First-principles data

Calculations on MnCu2Ga (P4/mmm) with DFT (r2SCAN) (remark: doubtful: it includes the strain energy of another functional's geometry) yield a ΔHf of -0.12 eV per atom.

Calculations on ErRu2GeC (Cmcm) with PET-OMat-S (machine-learned potential) yield a ΔHf of -0.48 eV per atom.